compound  space group  theory  result
CeNF  P4/nmm  r2SCAN meta-GGA  average second-order on-site IFC of Ce atoms 250 N/m; average second-order on-site IFC of N atoms 173 N/m; average second-order on-site IFC of F atoms 67 N/m
NaH6TeO6F  R3  r2SCAN+rVV10  average second-order on-site IFC of Na atoms 55 N/m; average second-order on-site IFC of H atoms 213 N/m; average second-order on-site IFC of Te atoms 839 N/m; average second-order on-site IFC of O atoms 389 N/m; average second-order on-site IFC of F atoms 90 N/m
Sr₂SbH  P4/nmm  r2SCAN+rVV10  average second-order on-site IFC of Sr atoms 69 N/m; average second-order on-site IFC of Sb atoms 68 N/m; average second-order on-site IFC of H atoms 43 N/m
SrAg2SnSeS3  P1  r2SCAN+rVV10  average second-order on-site IFC of Ag atoms 58 N/m; average second-order on-site IFC of Sr atoms 41 N/m; average second-order on-site IFC of Sn atoms 229 N/m; average second-order on-site IFC of Se atoms 109 N/m; average second-order on-site IFC of S atoms 109 N/m